First-principles data

When gaseous ZnEt(OiPr) (name: ethyl(isopropoxo)zinc) is calculated with binary-encounter-Bethe (BEB) theory on Hartree-Fock orbitals with an ωB97M-V threshold (remark: not checked against measurements), the Maxwellian electron-impact ionization rate coefficient at T$_{e}$ = 2 eV is 3.5e-16 m³/s, the Maxwellian electron-impact ionization rate coefficient at T$_{e}$ = 3 eV is 2.9e-15 m³/s, the Maxwellian electron-impact ionization rate coefficient at T$_{e}$ = 5 eV is 2e-14 m³/s and the Maxwellian electron-impact ionization rate coefficient at T$_{e}$ = 10 eV is 1.1e-13 m³/s.

When an O vacancy near an interface of the HfO$_{2}$/SiO$_{2}$/Si(001) stack (interface 2: first SiO$_{2}$/HfO$_{2}$ interface, depth in amorphous HfO$_{2}$: 1.6 Å, nearest neighbors of site: 3 Hf) is calculated with hybrid DFT (HSE06) (remark: one site in one model; shallow levels aren't counted; the defect moves or rebonds away from this site; a lower structure may be missing), the equilibrium charge state for any Fermi level position in the Si gap is 2 e.

When a C atom (in C5H7O; bonded to 3 H and C; one of 2 alike) of reacted acetylacetone (enol) (split into C5H7O (on Ta) and OH (on Ta)) on bare, distorted (100) surface of cubic TaN (surface concentration Γ = 0.65 nm⁻²) is calculated with RPBE ΔSCF on r2SCAN+rVV10 geometries (remark: its lab check passed, but had no case like this; the thin slab distorts; the surface is metastable, as it has a lower form; the slab is probably too thin, so it may be 0.4 eV off; other products may be lower), the C 1s XPS peak position on a Fermi-referenced binding-energy scale calibrated with one measured line is 284.75 eV.

We ran DFT (LDA) on rock-salt GaN doped with 8.33 at.% Yb (cation basis) (zero stress, one Ga$_{44}$Yb$_{4}$N$_{48}$ special quasirandom structure (SQS)) (remark: the same calculation in r2SCAN+rVV10 missed its lab check) and found that its energy difference from the wurtzite phase, E − E$_{wurtzite}$ is 725.1 meV per formula unit.

We ran transition-state theory on optB88-vdW//r2SCAN+rVV10 (no better than guessing on published processes) on the initial uptake of TiCl4 with no inhibitor on bare TiN(100) versus amorphous Al$_{2}$O$_{3}$ with 7.2 OH per nm² (precursor partial pressure 10 Pa) (remark: r2SCAN+rVV10 missed its lab check on sticking probabilities; first steps on ideal surfaces, not a film's selectivity; one patch of a glass that a learned potential made; the slab has a lower form; this approach missed its lab check on selectivity; uptake on TiN(100) may be too high) and found that its decimal log of the ratio of uptake rates on TiN(100) and on Al$_{2}$O$_{3}$ at 150 °C is 0.0, its decimal log of the ratio of uptake rates on TiN(100) and on Al$_{2}$O$_{3}$ at 250 °C is 0.0 and its decimal log of the ratio of uptake rates on TiN(100) and on Al$_{2}$O$_{3}$ at 350 °C is 0.0.

We ran DFT (PBEsol) on wurtzite Al0.67Sc0.33N with Mg on 2.08% of the cation sites and Ti on 2.08% of the cation sites (stress-free, one quasi-random Al30Sc16TiMgN48 cell, single domain) (remark: the same calculation in r2SCAN+rVV10 missed its lab check) and found that its piezo coefficient d33 is 35.2 pm/V, its piezo coefficient d31 is -12.3 pm/V, its piezo coefficient d15 is -2.4 pm/V and its d$_{33,f}$ with in-plane substrate clamping, along c is 16.40 pm/V.

When wurtzite AlN with Zn on 8.33% of the cation sites and Si on 8.33% of the cation sites ((0001) film at +3% biaxial strain, one quasi-random Al40Zn4Si4N48 cell) is calculated with r2SCAN+rVV10, the average Bader charge of Al is 2.50 e, the average Bader charge of Zn is 1.10 e, the average Bader charge of Si is 3.12 e and the average Bader charge of N is -2.43 e.

When the etch step *Hf + *OH + HF(g) → *Hf-F + H2O(g) (HF turning OH into H2O) on aminated monoclinic HfO$_{2}$(001), with 3.8 bridging NH$_{2}$ and 3.8 bridging OH per nm² (lateral cell area of 1.06 nm²) is calculated with RPBE//r2SCAN+rVV10 (remark: not checked against measurements; the surface is metastable, as it has a lower form), the adsorption energy E$_{ads}$ prior to reaction, with negative values for exothermic adsorption is -0.07 eV.

When aqueous [CuF2(H2O)4] (octahedral, doublet) is calculated with ωB97M-V/SMD//B3LYP-D4 with no outer waters, the lowest Wiberg index of any copper–fluorine bond is 0.23, the highest Wiberg bond index (WBI) between Cu and F is 0.24, the lowest Wiberg index between copper and an aqua ligand is 0.09 and the highest Wiberg bond index (WBI) between Cu and a coordinated water molecule is 0.10.

We ran optB88-vdW//rev-vdW-DF2 on the reaction NH2* → NH* + H* on Mo(110) (remark: not checked against measurements) and found that its energy of reaction with all species adsorbed separately is -0.89 eV.

When single-atom C adsorbate on the mixed Hf+N termination of HfN(100) is calculated with rev-vdW-DF2 (remark: the program warned about an electronic state), the smallest bond length between C of the adsorbate and N of the surface is 1.41 Å and the smallest bond length between C of the adsorbate and Hf of the surface is 2.50 Å.

When Zr-substituted anatase TiO$_{2}$ (1 Zr on Ti sites per 8 formula units) ((001) film at -2% biaxial strain, space group P1, the ideal anatase cell's axes a ≤ b) is calculated with r2SCAN+rVV10 (remark: not checked against measurements; includes local shifts around the defects), the polar displacement parallel to a averaged over titanium sites is 0.000 Å, the avg. Ti polar shift ∥ b is 0.000 Å, the average polar shift of Ti in the c direction is 0.000 Å and the ionic polarisation (point-charge model, formal valences) is 0.0 μC cm⁻².

When the gas-phase oxygen transfer MoOF4 + CO → MoF4 + CO2 is calculated with CCSD(T)//ωB97X-D3(BJ) (remark: the same calculation in ωB97M-V missed its lab check on activation energies; its basis overbinds saddles with such heavy atoms, so the barrier is probably too low), the TS enthalpy relative to isolated reactants (triplet surface, T = 298 K) is 334.6 kJ mol⁻¹.

We ran HSE06 on r2SCAN geometries on an In atom (bonded to 5 O; 3.66 Å from the defect) at interstitial H (charge +1; as a hydroxyl; nearest metals Ga at 2.6 Å, In at 2.8 Å, Ga at 2.9 Å, Zn at 3.0 Å and Zn at 3.4 Å) in amorphous InGaZnO4 of low density (4.75 g/cm³) (remark: such values missed their lab check, which had only other elements; a learned potential made the glass) and found that its indium-115 quadrupolar coupling C_Q is 250 MHz.

When $\mathrm{Ag_{Sn}}$ in cassiterite (SnO$_{2}$) (most favourable atomic arrangement for each defect charge) is calculated with DD-r2SCAN (remark: not checked against measurements), the defect relaxation volume for q = 0 is -1.2 Å^3.

When the reaction O-H* + MoCl5 → O-MoCl4* + HCl at a full inhibitor layer of aniline (bound by aniline + OH* → C6H6N* + H2O; 2.7 per nm²), less one molecule per cell, on amorphous MoO$_{3}$ with an OH density of 4.1 nm⁻², as a model of native Mo oxide (lateral cell area: 1.46 nm²) is calculated with HSE06-D3(BJ)//r2SCAN+rVV10 (remark: not checked against measurements; one patch of a glass that a learned potential made; the separated products may be too high), the reaction energy between isolated reactants and isolated products is -1.20 eV.

When a Zn atom (bonded to 4 O; 3.41 Å from the defect) at interstitial H (charge -1; as H on metal; nearest metals In at 1.8 Å, In at 1.9 Å, Zn at 2.9 Å, In at 3.0 Å and Zn at 3.4 Å) in a-InZnO (In:Zn = 2:1) is calculated with DFT (r2SCAN) (remark: not checked against measurements; a learned potential made the glass; usually not the lowest form at this charge; without the cell's charged background, about 0.2 eV higher per unit of positive charge; with the core hole its sign may differ), the initial-state Zn 1s binding energy relative to the average for zinc in the defect-free film is 0.09 eV and the Zn 1s binding energy shift without final-state effects, relative to the same atom in the absence of the defect is 0.07 eV.

We ran PBEsol on r2SCAN+rVV10 geometries on Fe_Al at the 180° (11$\bar{2}$0) domain wall in wurtzite AlN (armchair 180° wall, charge state 0, A = 107 Å² per defect, wall moved as a whole and held flat) (remark: not checked against measurements) and found that its activation energy for the domain wall to step through the defect (easier direction) is 1.784 eV, its domain-wall step barrier through the defect, harder direction is 1.784 eV, its overall migration barrier of the domain wall past the defect in the easier direction is 1.944 eV, its overall energy barrier for the domain wall to pass the defect, harder direction is 1.953 eV and its domain-wall motion barrier without the defect, for the same wall area is 1.873 eV.

We ran hybrid DFT (HSE06) on $\mathrm{Ti_{Si}}$–$\mathrm{V_{N}}$ in beta-Si$_{3}$N$_{4}$ (charge -3, spin 1, on the N site with 3 Si at a mean 1.74 Å, about Cs symmetry, nucleus: Ti with 3 N at 2.02 to 2.11 Å and 2 Si at 2.48 Å, part of the defect and with the most spin) (remark: transition-metal guests' couplings missed their lab check; the ground state is unsure; much of the isotropic part may be the PAW potential's error; the orbital term is left out, and may be large) and found that its A$_{iso}$(⁴⁷Ti) is 15.0 MHz.

When the gas-phase reaction TiF3 → TiF2 + F is calculated with RPBE//PBE0-D3(BJ), the heat of reaction, ΔH, at 298 K is 617.6 kJ mol⁻¹.

We ran LDA on r2SCAN+rVV10 geometries on a wurtzite Al$_{0.67}$Sc$_{0.33}$N(0001) capacitor with short-circuited Al(001) electrodes (t$_{FE}$ = 8 cation layers, ordered alloy (minority-cation zigzag chains), Al (fcc) strained to the FE, abrupt interfaces, single domain) (remark: the same calculation in r2SCAN+rVV10 missed its lab check; an electrode reconstructed; includes any change in the interface's bonding) and found that its change in electron barrier height on polarisation reversal (pointing away from the electrode minus towards it) is -0.53 eV.

We ran r2SCAN+rVV10 on lone Cd atom on a substrate-free pristine 1H-WS$_{2}$ single layer (remark: this method missed its lab check) and found that its E$_{sheet}$ + E$_{free}$ atom − E$_{sheet}$+atom at the most stable site is 0.21 eV, its E$_{TS}$ − E$_{free}$ atom for penetration through the sheet is 8.39 eV, its most favorable site energy measured from bulk cadmium is 1.11 eV and its transition-state energy for passing through the sheet, relative to bulk Cd is 9.72 eV.

We ran transition-state theory on optB88-vdW//r2SCAN+rVV10 on tricarbonyl(cycloheptatriene)molybdenum adsorbed on a full inhibitor layer of ethanol (bound by EtOH + OH* → C2H5O* + H2O; 5.4 per nm²) on amorphous Al2O3 with 7.2 OH per nm² (1.11 nm² cell) (remark: not checked against measurements; one patch of a glass that a learned potential made; the slab has a lower form; with estimated vibrations) and found that its Arrhenius E$_{des}$ for intact molecular desorption at 250 °C is 0.74 eV, its log10 of the molecular desorption rate constant in s⁻¹ at 150 °C is 9.1, its log10 of the molecular desorption rate constant in s⁻¹ at 250 °C is 10.8 and its log10 of the molecular desorption rate constant in s⁻¹ at 350 °C is 11.9.

When B on Si's site next to Mg on Si's site in alpha-quartz SiO2 (P3221) (charge 0, spin 1/2, about C1 symmetry, nucleus: Si with 4 O at 1.56 to 1.64 Å, 4.0 Å from the atom with the most spin) is calculated with PBEsol on HSE06 geometries, the Voronoi spin population of the atom is 0.001 electrons.